DFT results

PBE+D3(BJ) gives a substitutional I atom in selenium (Se) in P3₁21, no. 152 (1 in 27) an a-axis length of 4.064 Å, a cell parameter along the c axis of 5.239 Å, an avg. dopant–NN distance (2 neighbors) of 2.818 Å and a volume change per atom of 1.776 %. DFT (PBEsol) predicts that N substituting for O (site 5 of 6) in W3MoO12 in P4mm (8.33% N) has an a-axis length of 5.324 Å, a cell parameter along the c axis of 7.923 Å, an average distance from the dopant site to its nearest neighbor of 1.734 Å and a volume change per atom of 0.867 %. DFT (PBEsol) gives As replacing N in titanium nitride (TiN) (1 in 16) an a-axis length of 4.275 Å, an avg. dopant–NN distance (6 neighbors) of 2.327 Å and a volume change per atom of 4.989 %. DFT (PBE) predicts that germanium (Ge) has an a-axis length of 5.766 Å, a theoretical density of 5.034 g/cm^3, a mean nearest-neighbor separation of 2.497 Å and a d_min (non-H atoms only) of 2.497 Å. In experiments on it, a = 5.658 Å (diamond, table headed low temperature) and the density is 5.32 g/cm³ (fcc, 293 K). DFT (PBE) gives Pb substituting for Sb in TlSbPF in R3m (1 in 7) an a-axis length of 3.923 Å, a cell parameter along the c axis of 22.25 Å, an avg. dopant–NN distance (3 neighbors) of 2.862 Å and a volume change per atom of -4.330 %. DFT (PBE) predicts that Pt replacing Ni in NiIrSi₂ in Pmn2₁, no. 31 (12.5% Pt) has an a-axis length of 3.477 Å, a b of 5.299 Å, a cell parameter along the c axis of 5.952 Å, an avg. dopant–NN distance (10 neighbors) of 2.655 Å and a volume change per atom of 1.266 %. DFT (PBE) gives VTiC₂ in R3̄m, no. 166 an a-axis length of 2.996 Å, a cell parameter along the c axis of 14.72 Å, a theoretical density of 5.349 g/cm^3, a mean nearest-neighbor separation of 2.108 Å and a separation of the closest pair of atoms of 2.095 Å. DFT (PBEsol) gives Bi replacing Sn in ordered SnSe₀.₅Te₀.₅ in R3̄m, no. 166 (1 in 14) an a-axis length of 4.363 Å, a cell parameter along the c axis of 20.79 Å, an avg. dopant–NN distance (6 neighbors) of 3.068 Å and a volume change per atom of 0.343 %. DFT (PBEsol) predicts that Be replacing B in InBaBO₃F₂ in P6̄2c, no. 190 (1 in 6) has an a-axis length of 5.025 Å, a cell parameter along the c axis of 9.644 Å, an avg. dopant–NN distance (3 neighbors) of 1.531 Å and a volume change per atom of 0.451 %. r2SCAN meta-GGA predicts that Ga replacing Re in ReHgO₃ in Pm3̄m, no. 221 (1 in 8) has an a-axis length of 3.907 Å, an avg. dopant–NN distance (6 neighbors) of 1.984 Å and a volume change per atom of -0.512 %. DFT (PBEsol) gives Fe replacing Ru (next to 4 Ni, 4 Ru and 4 Zr) in Ni₃Ru₃ZrSc in P4̄m2, no. 115 (8.33% Fe) an a-axis length of 3.831 Å, a cell parameter along the c axis of 7.403 Å, an avg. dopant–NN distance (12 neighbors) of 2.677 Å and a volume change per atom of -0.534 %. DFT (PBEsol) predicts that ordered In₀.₆Ga₀.₄P₀.₈As₀.₂ in Cm, no. 8 has an a-axis length of 7.040 Å, a b of 4.064 Å and a cell parameter along the c axis of 16.79 Å.